CCHCHCHCC(a) → CCHCCHCC(a) + H(a) on the Ru(10-15) facet was studied in harmonic transition-state theory on optB88-vdW//rev-vdW-DF2 (remark: the same calculation in rev-vdW-DF2 missed its lab check on barriers; the barrier may be far too high, as the path may not begin at the reactant's lowest pose), where its log10 of the rate constant of the forward reaction in s⁻¹ at 200 °C equals -2.7, its log10 of the rate constant of the forward reaction in s⁻¹ at 300 °C equals 0.1, its log10 of the rate constant of the forward reaction in s⁻¹ at 400 °C equals 2.1 and its log10 of the reverse reaction rate per site in s⁻¹ at unit coverages and 300 °C equals 4.0.
SiBr3(a) → SiBr2(a) + Br(a) on the Mo(110) facet was studied in harmonic transition-state theory on RPBE//rev-vdW-DF2 (remark: the saddle is mainly another motion than the bond's breaking; further bonds break past the saddle), where its log10 of the rate constant of the forward reaction in s⁻¹ at 200 °C equals 11.8, its log10 of the rate constant of the forward reaction in s⁻¹ at 300 °C equals 11.9, its log10 of the rate constant of the forward reaction in s⁻¹ at 400 °C equals 12.0 and its log10 of the reverse reaction rate per site in s⁻¹ at unit coverages and 300 °C equals -6.4.